Computed values

## ordered Ba0.5Ca0.5MgIn in P-3m1, #164
PET-OMat-S (machine-learned potential) results
elastic constant C44: 12.74 GPa
polycrystalline Poisson's ratio ν (Hill average): 0.245
polycrystalline longitudinal sound velocity: 3.551 km s⁻¹
polycrystalline shear wave velocity: 2.063 km s⁻¹
θ_D from elastic constants: 215.0 K

## CN4TaV4 in P3m1, #156
SevenNet-0 (machine-learned potential) results
elastic constant C44: 59.35 GPa
polycrystalline Poisson's ratio ν (Hill average): 0.353
polycrystalline longitudinal sound velocity: 7.400 km s⁻¹
polycrystalline shear wave velocity: 3.528 km s⁻¹
θ_D from elastic constants: 560.6 K

## Ag4Ga2La in I4/mmm, #139
PET-OMat-S (machine-learned potential) results
elastic constant C44: 8.37 GPa
polycrystalline Poisson's ratio ν (Hill average): 0.406
polycrystalline longitudinal sound velocity: 3.123 km s⁻¹
polycrystalline shear wave velocity: 1.240 km s⁻¹
θ_D from elastic constants: 153.9 K

## Mn4NbTi in F-43m, #216
DFT-PBEsol results
elastic constant C44: 79.67 GPa
largest local magnetic moment (spin contribution): 0.533 μB
polycrystalline Poisson's ratio ν (Hill average): 0.368
polycrystalline longitudinal sound velocity: 6.325 km s⁻¹
polycrystalline shear wave velocity: 2.892 km s⁻¹
θ_D from elastic constants: 418.1 K

## Ni2P2Ti in P-3m1, #164
DFT-PBEsol results
elastic constant C44: 76.98 GPa
unscreened plasma energy averaged over polarisation directions: 5.187 eV
free-carrier plasma energy in the ab plane: 4.981 eV
intraband plasma frequency ω_p (E ∥ c): 5.577 eV
ρ × λ (directional average): 7.585 10⁻¹⁶ Ω m²
basal-plane ρλ: 8.017 10⁻¹⁶ Ω m²

## GaPdRhZn in P4mm, #99
PET-OMat-S (machine-learned potential) results
elastic constant C44: 71.65 GPa
polycrystalline Poisson's ratio ν (Hill average): 0.349

## Al5CuY in P4/mmm, #123
SevenNet-l3i5 (machine-learned potential) results
elastic constant C44: 33.41 GPa
polycrystalline Poisson's ratio ν (Hill average): 0.331
polycrystalline longitudinal sound velocity: 5.782 km s⁻¹
polycrystalline shear wave velocity: 2.907 km s⁻¹
θ_D from elastic constants: 369.9 K

## SrScZn2Ga2 in P-3m1
PET-OMat-S (machine-learned potential) results
elastic constant C44: 26.49 GPa
polycrystalline Poisson's ratio ν (Hill average): 0.206
polycrystalline longitudinal sound velocity: 4.415 km s⁻¹
polycrystalline shear wave velocity: 2.687 km s⁻¹
θ_D from elastic constants: 318.2 K

## Ba4Ge3O10 in I4/mmm
MACE-MPA-0 (machine-learned potential) results
elastic constant C44: 67.85 GPa
polycrystalline Poisson's ratio ν (Hill average): 0.256
polycrystalline longitudinal sound velocity: 5.572 km s⁻¹
polycrystalline shear wave velocity: 3.192 km s⁻¹
θ_D from elastic constants: 440.8 K

## Cu2Ti5W in I4/mmm, #139
PET-OMat-S (machine-learned potential) results
elastic constant C44: 63.06 GPa
polycrystalline Poisson's ratio ν (Hill average): 0.376
polycrystalline longitudinal sound velocity: 4.856 km s⁻¹
polycrystalline shear wave velocity: 2.168 km s⁻¹
θ_D from elastic constants: 291.4 K

## Ag2CuIn in Pmm2, #25
MACE-MPA-0 (machine-learned potential) results
remark: doubtful: it relaxed to a cell whose proportions differ from the given one's by over 8%
elastic constant C44: 34.55 GPa
polycrystalline Poisson's ratio ν (Hill average): 0.416

## HgZn3Se3Te in P3m1
DFT-PBEsol results
elastic constant C44: 17.00 GPa
polycrystalline Poisson's ratio ν (Hill average): 0.334
polycrystalline longitudinal sound velocity: 3.625 km s⁻¹
polycrystalline shear wave velocity: 1.809 km s⁻¹
θ_D from elastic constants: 206.2 K

## ordered AlP0.5As0.375Sb0.125 in P3m1, #156
PET-MAD-S 1.6+D3(BJ) (machine-learned potential) results
elastic constant C44: 33.73 GPa
polycrystalline Poisson's ratio ν (Hill average): 0.268
H_V (empirical estimate): 6.098 GPa
polycrystalline longitudinal sound velocity: 6.293 km s⁻¹
polycrystalline shear wave velocity: 3.542 km s⁻¹
θ_D from elastic constants: 417.9 K

## InMgPt in F-43m, #216
DFT (LDA) results
elastic constant C44: 24.02 GPa
polycrystalline Poisson's ratio ν (Hill average): 0.385
polycrystalline longitudinal sound velocity: 3.815 km s⁻¹
polycrystalline shear wave velocity: 1.651 km s⁻¹
θ_D from elastic constants: 204.2 K

## CNTa2Ti2 in P-3m1, #164
PET-MAD-S 1.6 (machine-learned potential) results
elastic constant C44: 78.14 GPa
polycrystalline Poisson's ratio ν (Hill average): 0.279
polycrystalline longitudinal sound velocity: 5.813 km s⁻¹
polycrystalline shear wave velocity: 3.216 km s⁻¹
θ_D from elastic constants: 452.1 K

## GeHfPd in F-43m, #216
DFT-PBEsol results
elastic constant C44: 80.04 GPa
polycrystalline Poisson's ratio ν (Hill average): 0.325
polycrystalline longitudinal sound velocity: 4.652 km s⁻¹
polycrystalline shear wave velocity: 2.371 km s⁻¹
θ_D from elastic constants: 298.9 K